DFT results

With HSE06+SOC, we obtain for hole carriers in Zn$_3$Sb$_4$O$_6$F$_6$ (I$\bar{4}$3m, #217) a Seebeck coefficient at 900 K (doping 1e+18 per cm³) of 827 μV/K, a Seebeck coefficient at 900 K (doping 1e+19 per cm³) of 629 μV/K, a Seebeck coefficient at 900 K (doping 1e+20 per cm³) of 430 μV/K and a Seebeck coefficient at 900 K (doping 1e+21 per cm³) of 231 μV/K.

With DFT-HSE06, we obtain for As on C's site next to As on C's site in C (Fd-3m) (remark: As_C–As_C(0) is lower with its parts further apart) a binding energy (positive if they attract) (As_C(0) + As_C(0) → As_C–As_C(0)) of -0.37 eV.

With r2SCAN+rVV10, we obtain for Cd(0001) on Sr-ended SrMoO3(001) (cubic perovskite structure) a spacing of 3.07 Å.

With DFT-r2SCAN, we obtain for a neutral Mo vacancy in scheelite-type BaMoO4 (I41/a) (Mo-rich) a unrelaxed formation energy of 18.24 eV.

Calculations on holes in KBaPO4 (Pnma) with HSE06+SOC (remark: The holes are so heavy that they may hop rather than move in bands, which the calculation assumes) yield a highest power factor over relaxation time (900 K) of 17 ×10¹⁰ W/(m K² s).

With DFT-r2SCAN, we obtain for V$_5$Mo$_4$Al (P4/mmm, #123) an elastic constant (C44) of 65.4 GPa.

Calculations on antisite W on the Te sublattice in BaW$_2$TeO$_9$ (P2$_1$, #4) with r2SCAN with HSE06 band edges yield a transition level above valence band (+2/+1) of 3.41 eV, a transition level below conduction band (+2/+1) of 1.20 eV, a transition level above valence band (+1/0) of 3.70 eV, a transition level below conduction band (+1/0) of 0.91 eV, a transition level above valence band (0/-1) of 3.95 eV and a transition level below conduction band (0/-1) of 0.66 eV.

Calculations on Co$_3$Ir (P6$_3$/mmc, #194) with DFT-r2SCAN yield a lowest plasmon of 23.40 eV.

With DFT-r2SCAN, we obtain for BaCa$_2$Pt (Cmcm, #63) a field gradient Vzz (Pt) of -14.5 ×10²¹ V/m² and a field gradient's asymmetry (Pt) of 0.95.

With r2SCAN+SOC, we obtain for n-type carriers in SnSiP$_3$ (Pnma, #62) (remark: The undoped crystal's own electrons and holes change the coefficient by 10 μV/K or more up to 10²¹ per cm³ at 300 K, up to 10²¹ at 600 K and up to 10²¹ at 900 K, and the second set's often at heavier doping and lower temperature too. Those values hang on the overlap, and on giving electrons and holes the same relaxation time. r2SCAN can close a real gap. HSE06 gives these bands no gap) a Seebeck coefficient at 900 K (doping 1e+18 per cm³) of -3 μV/K and a Seebeck coefficient at 900 K (doping 1e+19 per cm³) of -3 μV/K.

Calculations on a neutral Pt vacancy defect in La$_2$ZnPtO$_6$ (P2$_1$/c, #14) (Pt-rich) with DFT-r2SCAN (remark: ends as Zn on Pt's site beside a vacancy of Zn) yield a formation energy of 4.20 eV.

Calculations on Fe$_2$NiRh (I4/mmm, #139) with r2SCAN+SOC yield an orbital moments (spins along c, Fe) of 0.059 μB, an orbital moments (spins along c, Rh) of 0.054 μB, an orbital moments (spins along a, Fe) of 0.060 μB and an orbital moments (spins along a, Rh) of 0.049 μB.